DFT results

Within r2SCAN meta-GGA, an O atom (bonded to 1 In, 1 Ga and 2 Zn; 2.47 Å from the defect) at interstitial H (charge -1; as H on metal; nearest metals Zn at 1.6 Å, Zn at 1.7 Å, In at 3.2 Å, In at 3.4 Å and Zn at 3.4 Å) in amorphous InGaZnO4 of low density (5.53 g/cm³) (remark: not checked against measurements; a learned potential made the glass; usually not the lowest form at this charge; without the cell's charged background, about 0.2 eV higher per unit of positive charge; with the core hole its sign may differ) is found to have an initial-state O 1s binding-energy shift (relative to its element's mean in the defect-free film) of 0.04 eV and an initial-state O 1s binding-energy shift (relative to the same atom without the defect) of 0.13 eV.